Simulation summary

Crystal & Symmetry & Case & Functional & Remark & Result \\
\hline
K$_{2}$Mg$_{2}$AsP & No. 99 & v$_{\mathrm{Mg}}$ & HSE06 & - & (2+/-) CTL above the VBM 0.38 eV; (2+/-) CTL below the CBM 1.88 eV; (-/2-) CTL above the VBM 0.74 eV; (-/2-) CTL below the CBM 1.52 eV \\
C$_{6}$H$_{4}$CsNO$_{3}$ & No. 14 & v$_{\mathrm{N}}$ & r2SCAN+rVV10 with HSE06 band edges & - & number of unpaired electrons in the +1 charge state 0.00; number of unpaired electrons in the 0 charge state 1; number of unpaired electrons in the -1 charge state 0.00 \\
CdAlAsSe & R3m & neutral Cd vacancy, Cd-rich & r2SCAN+rVV10 & - & formation enthalpy 2.93 eV \\
Au$_{2}$ZrAl(111) surface & No. 225 & top layer a half-occupied layer of Al, then Au & r2SCAN & - & vertical relaxation of surface aluminum (negative towards the centre of the slab) -0.37 Å \\
ordered ZnSe$_{0.25}$S$_{0.75}$ & No. 160 & - & r2SCAN & - & V/N 20.3 Å³ per atom \\
SmOF & R-3m & Zr on Sm's site, in the growth that favours it most & r2SCAN with HSE06 band edges & - & defect formation energy ΔH$_{D}$,q (q = +1, E$_{F}$ = E$_{V}$) -3.85 eV; defect formation energy ΔH$_{D}$,q (q = 0, E$_{F}$ = E$_{V}$) 1.46 eV; defect formation energy ΔH$_{D}$,q (q = -1, E$_{F}$ = E$_{V}$) 6.96 eV \\
In$_{2}$SiF$_{6}$(013) surface & No. 69 & top layer In, then F, F and SiF$_{2}$, from the bulk band edges & r2SCAN+rVV10 & - & ionization potential (IP) 5.64 eV \\
ferroelectric orthorhombic HfO$_{2}$ & - & Mg$_{\mathrm{Hf}}$-La$_{\mathrm{Hf}}$ associate & HSE06 & the host may rearrange around La_Hf–Mg_Hf(+2); the host may rearrange around La_Hf–Mg_Hf(+1) & (2+/+) CTL above the VBM 0.36 eV; (2+/+) CTL below the CBM 5.73 eV \\
Rb$_{2}$GeS$_{3}$(001) surface & No. 12 & top layer S, then Rb, from the bulk band edges & r2SCAN+rVV10 & - & ionization potential (IP) 5.18 eV \\
Ag3FeF8 & P1 & (110) surface, ending in Ag over F, from the bulk band edges & HSE06 & - & electron affinity (EA) 6.86 eV \\
LiGaCl$_{4}$(100) surface & No. 14 & top layer Cl, then GaCl & r2SCAN & - & E$_{SS}$ − E$_{V}$ (filled surface states) 0.25 eV; isotropic surface stress f (tensile positive) 0.1 N/m \\
orthorhombic Sb$_{2}$Se$_{3}$ & - & Te$_{\mathrm{Sb}}$, 4c site at fractional coordinates (0.03, 0.25, 0.17), growth optimized for forming this defect & r2SCAN+rVV10 with HSE06 band edges & further charges may be stable & defect formation energy ΔH$_{D}$,q (q = +1, E$_{F}$ = E$_{V}$) -0.33 eV; defect formation energy ΔH$_{D}$,q (q = 0, E$_{F}$ = E$_{V}$) 0.58 eV; defect formation energy ΔH$_{D}$,q (q = -1, E$_{F}$ = E$_{V}$) 1.29 eV \\